Simulation summary

[r2SCAN+rVV10] ordered GeSe0.25S0.75 (space group P-1), interstitial Pd (Pd_i), ordered phase of the alloy: Bader charge on Pd for defect charge state q = +2 = -0.02 e, Bader charge on Pd for defect charge state q = +1 = -0.05 e, Bader charge on Pd for defect charge state q = 0 = -0.13 e
[DFT-r2SCAN] ordered In0.5Al0.5P (space group P-4m2), Pd substituting for In (PdIn) (remark: this charge state isn't settled): Bader charge on Pd for defect charge state q = -1 = 0.00 e